First-principles data

When Ta segregated at the Σ9 (221)[1-10] symmetric tilt grain boundary in fcc Cu (solute coverage of one atom per 0.77 nm²) is calculated with DFT (r2SCAN) (remark: not checked against measurements), the free-surface segregation energy, ΔE<sub>seg</sub>^FS, relative to substitutional solute in bulk Cu, with the solute where cleavage leaves it (negative = segregation favored) is 0.52 eV.